First-principles data

a single Cr adatom at an A step (with a square microfacet) of Cu(111); DFT-PBEsol; energy at the step's foot relative to the terrace -0.669 eV
O3≡Ge• dangling bond near the GeO2/Ge(001) interface, 3.7 Å into the amorphous GeO2 from interface 2, total charge 0, reaction: Ge-H + NH3 → Ge-NH2 + H2; RPBE (remark: one path at one site in one model; the bonds that change differ from those named; the products have a lower arrangement; not checked against measurements); reaction energy (final less initial state) 0.37 eV
Br impurity at the Sigma 3 (112) symmetric tilt boundary about [1-10] in bcc Mo, one solute atom per 0.73 nm²; RPBE (remark: the same calculation in r2SCAN missed its lab check); segregation energy from a substitutional site in bulk Mo (negative if bound) (most stable site) -0.44 eV
t-phase HfO2 (space group P42/nmc) with 3.12 cation% Mg and 6.25 cation% Nb, stress-free, one quasi-random Hf29Nb2MgO64 cell; DFT (LDA) (remark: not checked against measurements; the cell is held, and may deform if free); mean optical permittivity 5.28
extra H atom on NiAl(110) (Al/Ni termination) at a pre-existing H coverage of 8.5 nm⁻², 1.64 nm² cell; r²SCAN+rVV10//rev-vdW-DF2 (remark: the same calculation in rev-vdW-DF2 missed its lab check on clean surfaces; the clean surface's cell may differ in width); change in adsorption energy from the clean surface (positive if weaker) 0.38 eV
V atom dissolved interstitially in amorphous TaC, relaxed from the largest voids, mean over sites; DFT-r2SCAN (remark: this method missed its lab check; a learned potential made the glass; the glass settled further at some sites; single hops understate the barrier to diffusion); barrier of the easiest single hop 1.66 eV
AbA-CaC-AbA-BaB stacking polytype of 4-layer WSe2, sites lettered from the bottom, anions in capitals; rev-vdW-DF2 (remark: not checked against measurements; sensitive to the choice of valence shells); interlayer binding energy (per interface) 22.65 meV/Å²
SiGe (F-43m) with Tl on 1.56% of the Si sites (3.7×10²⁰ cm⁻³), ordered alloy, periodic array of neutral dopants, at the undoped r2SCAN lattice, no spin-orbit coupling; TASK on r²SCAN geometries (remark: not checked against measurements); calculated band gap of the undoped host 1.105 eV
cubic cobalt (No. 225), in tension along [100], other stresses relaxed; DFT-PBEsol (remark: past the first instability in PBEsol); distance between the Co-Co neighbours that the load stretches most (at 30% tensile strain) 2.784 Å; distance between the Co-Co neighbours that the load stretches most (at 32.5% tensile strain) 2.816 Å; distance between the Co-Co neighbours that the load stretches most (at 35% tensile strain) 2.849 Å; distance between the Co-Co neighbours that the load stretches most (at 37.5% tensile strain) 2.883 Å; distance between the Co-Co neighbours that the load stretches most (at 40% tensile strain) 2.917 Å; distance between the Co-Co neighbours that the load stretches most (at 42.5% tensile strain) 2.951 Å
pristine (111) facet of Au, ordered monolayer of the phosphonic acid C11H26NO3P (R-PO(OH)2 → RPO3H* + ½ H2, R = 11-aminoundecyl), 3.92 molecules per nm², 2 per cell; r²SCAN+rVV10 on rev-vdW-DF2 geometries (remark: not checked against measurements; without the herringbone reconstruction); reaction energy per molecule (from the uncoated surface and the gas, negative if favourable) -1.51 eV; work function of the uncoated surface 5.30 eV
breaking of the Si–C bond in Si(OH)3-CH2SiH3 (model cluster for SiC or SiCO) by aqueous HF, 6 further explicit waters, etchant at 1 mol/L, an alternative to the lowest path found, associative path; PBE0-D3(BJ)/SMD//B3LYP-D4 (remark: this method missed its lab check); Gibbs energy barrier at 25 °C (largest rise from the reactants or any minimum reached first) 169.6 kJ/mol
N_O-H complex near the a-Al2O3/a-InGa3Zn2O8 interface, 6.3 Å into the amorphous InGa3Zn2O8 from interface 1; TASK (remark: one site in one model; the glass itself may hold the carrier; the passivant doesn't stay bonded at the defect; includes a wider rearrangement of the stack; an unsure charge correction; the same calculation in HSE06 missed its lab check); transition level above valence band of amorphous InGa3Zn2O8 (+6/+5) 0.66 eV; transition level above valence band of amorphous InGa3Zn2O8 (+5/+4) 1.82 eV